Compound; Method; Remark; Result
hexagonal GaN(112̄0) on a MgAl₂O₄(111) substrate; r2SCAN+rVV10; -; "work of separation 2.09 J/m²; shortest distance across 1.79 Å; interface dipole 2.16 eV"
TaN-terminated Ta₂N(101̄1) (ε-Fe2N type) covered by Ca(111); r2SCAN+rVV10; -; "work of separation 2.00 J/m²; work of adhesion (at most twice the metal's surface energy) 1.12 J/m²; contact angle 0 degrees; spacing 1.95 Å"
HoAuSn(110) on a BP(110) substrate; r2SCAN+rVV10; -; "work of separation 1.85 J/m²; shortest distance across 2.45 Å; interface dipole -1.21 eV"
Fm-3m MgO(100) on P63mc AlN(10-10); r2SCAN+rVV10; -; "work of separation 1.39 J/m²; shortest distance across 1.83 Å; interface dipole -1.55 eV"
Hf(0001) on a cubic LaAlO₃(110) substrate; r2SCAN+rVV10; this method failed a lab check: work of separation; work of separation 2.31 J/m²
Al(100) on an AgInO₂(011̄2) substrate; r2SCAN+rVV10; this method failed a lab check: work of separation; work of separation 2.03 J/m²
Fd-3m LuIr2(110) on R-3m CaCN2(01-12); r2SCAN+rVV10; this method failed a lab check: work of separation; work of separation 1.54 J/m²
TbAs(100) on a Bi₂Al₄O₉(100) substrate; r2SCAN+rVV10; this method failed a lab check: work of separation; work of separation 0.208 J/m²
Nb₅Si₃(110) on a Cu(110) substrate; r2SCAN+rVV10; -; "work of separation 3.66 J/m²; shortest distance across 2.36 Å; contact potential -0.482 eV"
Im-3 IrAs3(100) on Fm-3m NaCl(100); r2SCAN+rVV10; -; "work of separation 0.187 J/m²; shortest distance across 3.06 Å; interface dipole 0.292 eV"
ScPt(110) on a Nb(110) substrate; r2SCAN+rVV10; -; "work of separation 3.67 J/m²; shortest distance across 2.80 Å; contact potential -1.03 eV"
K(100) on a GeAsSe(001) substrate; r2SCAN+rVV10; this method failed a lab check: work of separation; work of separation 0.585 J/m²
PdS₂(001) on an AlInP₂(001) [zincblende (100)] substrate; r2SCAN+rVV10; -; "work of separation 0.585 J/m²; shortest distance across 2.85 Å; interface dipole -0.0277 eV"
Mo₅Ge₃(110) on a Re(0001) substrate; r2SCAN+rVV10; -; "work of separation 4.86 J/m²; shortest distance across 2.59 Å; contact potential -0.444 eV"
BaO₂(110) on an Ag₂BaS₂(101̄1) substrate; r2SCAN+rVV10; -; "work of separation 0.859 J/m²; shortest distance across 2.77 Å; interface dipole -1.53 eV"
Li(110) on a Nb₃Te(110) substrate; r2SCAN+rVV10; -; "work of separation 2.00 J/m²; shortest distance across 2.74 Å; contact potential -0.385 eV"